First-principles data

[r2SCAN meta-GGA] intergranular diffusion of H along the Σ13 (431)[-111] symmetric tilt grain boundary of bcc Mo (remark: this method missed its lab check): energy of the segregated solute minus that at its most stable site in bulk Mo = -0.78 eV